r²SCAN+rVV10 gives chalcopyrite manganese germanium diarsenide a bulk modulus B0 of 65 GPa. r²SCAN+U gives MoO(OH) (R3m) (remark: without LO-TO splitting) a highest phonon wavenumber at q = 0 (without LO–TO splitting) of 2148 cm-1. r²SCAN's bands fitted to HSE06's (with spin-orbit coupling) gives Tl2CuZnScTe4 (R3m) (temperature: 600, bands: hse06, carriers: holes, doping: 19) an energy gap Eg of the band structure used, at the HSE06+SOC level of 0.53 eV. HSE06+D3 predicts that Li₂PbSiTe₄ (I4̄2m) has a volume per atom of 27.0 Å³/atom. r²SCAN+rVV10, for the best-conducting or the mean polarisation gives AgCuZnAlSe4 (P3m1) (remark: above a zero of ε1 at 1.11 eV that is too damped to count) a lowest plasmon excitation energy (polarization-averaged or polarized along the best-conducting direction) of 15.54 eV. r²SCAN0 gives sodium holmium fluoride (I4/mcm) (remark: 4f levels left out) a computed direct gap Eg^dir of 10.56 eV. r²SCAN+rVV10 predicts that the (100) surface of AcAs (Fm-3m) has a surface energy σ of 0.73 J m⁻². r²SCAN gives LiMgB₄ (lithium magnesium boride) (P6/mmm) a heat of formation of -0.10 eV per atom. r²SCAN predicts that Li₃Mn₅Ni₅Ge₅ (lithium manganese nickel germanide) (Pmmn) has a modulus of rigidity of 44 GPa and a modulus of elasticity in tension of 116 GPa. r²SCAN+rVV10 predicts that W₇Se₆S₈ (P6̄2c) has a computed direct gap Eg^dir of 1.47 eV. r²SCAN predicts that the Cs₆CdGeSb₄ (001) surface (P2₁/m) has a surface energy σ of 0.15 J m⁻². r²SCAN predicts that K₄TaNb₃(BO₃)₈ (R3̄) (spin polarisation off) has a heat of formation of -2.71 eV per atom. r²SCAN predicts that RuS2 (Pnnm) has a mass density of 5.95 g/cm³, an energy relative to the most stable decomposition products of 31 meV/atom and a cohesive energy per atom of 4.74 eV per atom. In experiments on RuS2 (Pa-3), the cohesive energy is 4.88 eV per atom. In experiments on RuS2 (pyrite, Pa-3), the density is 6.248 g/cm³ (298 K, X-ray diffraction). r²SCAN gives Ca₃HgO₄ (calcium mercury oxide) (R3̄) a mass density of 5.75 g/cm³, an energy relative to the most stable decomposition products of 78 meV/atom and a cohesive energy per atom of 4.75 eV per atom. r²SCAN+D4 predicts that Pt₄HfS₆ (platinum hafnium sulfide) (C2/m) has a heat of formation of -0.67 eV per atom. r²SCAN gives AlZr₆N₈ (aluminum zirconium nitride) (Fm3̄m) a mass density of 6.24 g/cm³, an energy relative to the most stable decomposition products of 61 meV/atom, a cohesive energy per atom of 6.85 eV per atom and a N(EF) of 0.13 per eV per atom. r²SCAN predicts that half-Heusler TiNiSi has a heat of formation of -0.82 eV per atom. r²SCAN+rVV10, from the Fermi surface gives CsSbCl₃ (Pm3̄m) an average unscreened plasma frequency of 4.41 eV. ensemble Monte Carlo (on r²SCAN's valleys corrected by HSE06) gives BeAl2SiAs4 (I-42m) (bands: hse06, direction: fastest, kelvin: 300, field: 100, length: 50) an electron drift mobility in the field direction from Monte Carlo simulation of 670 cm²/Vs. Boltzmann equation in PET-MAD, on a structure that the potential relaxed and DFT didn't gives CsTlZnSiTe4 (C2/c) (temperature: 300) an off-diagonal share of the lattice thermal conductivity at 300 K in an MLIP-based BTE calculation of 49.16 %, a relative weight of the four-phonon channel in the scattering of phonons that carry heat, from MLIP-based Boltzmann transport at 300 K of 13.6 %, a phonon MFP at 50% of cumulative κL at 300 K from the Boltzmann transport equation with an MLIP of 4.8 nm, a κ_lat (a axis, 300 K, MLIP-BTE) of 0.25 W/mK, a b-axis lattice thermal conductivity at 300 K (machine-learned interatomic potential, phonon BTE) of 0.23 W/mK and a lattice thermal conductivity κL in the c direction at 300 K from the phonon BTE with a machine learning interatomic potential of 0.18 W/mK. r²SCAN+rVV10 gives Rb4Hf2(O2)F10 (Pnnm) a modulus of rigidity of 22 GPa and a modulus of elasticity in tension of 57 GPa. r²SCAN, with independent particles gives BiGaO₄ (bismuth gallium oxide) (Cmmm) a film k at 193 nm of 0.61, a refractive index n of the film at 193 nm of 1.98 and a thickness for OD 3 at 193 nm of 174 nm. r²SCAN predicts that HfTi2GeO8 (C2) has a hydrostatic charge constant (dh) of 0.6 pC/N, a minimum principal piezoelectric strain coefficient for a field along the polar axis of -4.7 pC/N, a maximum shear piezoelectric coefficient of 36.3 pC/N and a maximum thickness-shear electromechanical coupling coefficient k² of 7.5 %. r²SCAN predicts that Sc2VRu3 (P63/mmc) has a volume per atom of 16.0 Å³/atom. r²SCAN gives K8LiTe (R3m) a computed Eg of 0.00 eV. r²SCAN predicts that the (100) surface of Bi2Si2O7 (Fd-3m) (remark: perhaps lowered by a distortion) has a surface energy σ of 0.10 J m⁻². HSE predicts that PtRh₂O₅ (platinum rhodium oxide) (C2/c) has a computed Eg of 1.32 eV. r²SCAN+U gives NiCr2O7 (P21/c) a modulus of rigidity of 22 GPa and a modulus of elasticity in tension of 43 GPa. HSE06+D3 predicts that GeSb₄S₇ (P3̄m1) has a heat of formation of -0.22 eV per atom. r²SCAN predicts that ZrTi₄N₄ (zirconium titanium nitride) (I4/m) has a modulus of rigidity of 141 GPa and a modulus of elasticity in tension of 354 GPa. GGA-PBEsol predicts that PrZn₂N₂ (praseodymium zinc nitride) (P3̄m1) has a mass density of 7.58 g/cm³, an energy relative to the most stable decomposition products of 167 meV/atom and a N(EF) of 0.28 per eV per atom. r²SCAN gives Mg₄TiN₄ (magnesium titanium nitride) (P1̄) a modulus of rigidity of 76 GPa and a modulus of elasticity in tension of 190 GPa.